First-principles data

## gas-phase dissociative electron attachment e⁻ + SH(OEt) → S(OEt) + H⁻
CCSD(T)//ωB97X-D3(BJ) results
remark: not checked against measurements
thermochemical threshold energy at 0 K: 2.54 eV

## gas-phase electron-impact dissociative ionization AuCl(PH3) + e⁻ → Cl⁺ + Au(PH3) + 2e⁻
ωB97M-V//ωB97X-D3(BJ) results
remark: not checked against measurements
thermochemical threshold energy at 0 K: 17.48 eV

## gas-phase dissociative ionization e⁻ + Ta(NMe2)3 → Ta(NMe2)2 + NMe2⁺ + 2 e⁻
r2SCAN-D4//ωB97X-D3(BJ) results
remark: not checked against measurements; a ground state's spin is unsure; the ion is taken intact, though it has a lower isomer
thermochemical threshold energy at 0 K: 12.27 eV

## gas-phase dissociative electron attachment e⁻ + SiHMeCl → SiMeCl + H⁻
ωB97M-V//ωB97X-D3(BJ) results
remark: not checked against measurements
thermochemical threshold energy at 0 K: 1.52 eV

## gas-phase dissociative electron attachment e⁻ + YMeCl2 → YMeCl⁻ + Cl
r2SCAN-D4//ωB97X-D3(BJ) results
remark: not checked against measurements
thermochemical threshold energy at 0 K: 4.37 eV

## F⁻ formation from gaseous BHFCl by electron-induced ion-pair dissociation, leaving BHCl⁺
r2SCAN-D4//ωB97X-D3(BJ) results
remark: not checked against measurements
thermochemical threshold energy at 0 K: 11.53 eV

## the gas-phase dissociative ionization e⁻ + Co(CO)2(NO)(NCMe) → Co(CO)(NO)(NCMe)⁺ + CO + 2 e⁻, NCMe: acetonitrile
r2SCAN-D4//ωB97X-D3(BJ) results
remark: not checked against measurements
thermochemical threshold energy at 0 K: 8.41 eV

## the gas-phase dissociative electron attachment e⁻ + SbH2I → SbH2 + I⁻
CCSD(T)//ωB97X-D3(BJ) results
remark: not checked against measurements
thermochemical threshold energy at 0 K: -0.91 eV

## F⁻ formation from gaseous TiF2(OH) by electron-induced ion-pair dissociation, leaving TiF(OH)⁺
B2GP-PLYP-D3(BJ)//ωB97X-D3(BJ) results
remark: not checked against measurements
thermochemical threshold energy at 0 K: 10.27 eV

## TiF(OH)2⁻ formation through loss of neutral OH in DEA to gaseous TiF(OH)3
ωB97M-V//ωB97X-D3(BJ) results
remark: not checked against measurements
thermochemical threshold energy at 0 K: 3.96 eV

## O-loss channel forming SnF2⁻ in DEA to gaseous SnOF2
PBE0-D3(BJ)//ωB97X-D3(BJ) results
remark: not checked against measurements
thermochemical threshold energy at 0 K: 0.70 eV

## Cl-loss channel forming WFCl4⁻ in DEA to gaseous WFCl5
B2GP-PLYP-D3(BJ)//ωB97X-D3(BJ) results
remark: not checked against measurements
thermochemical threshold energy at 0 K: -0.72 eV